First-principles data

Compound & Case & Method & E_vac − E_CBM [eV] \\
\hline
2H-tungsten(IV) telluride & freestanding sheet, 2-layer & rSCAN & 3.69 \\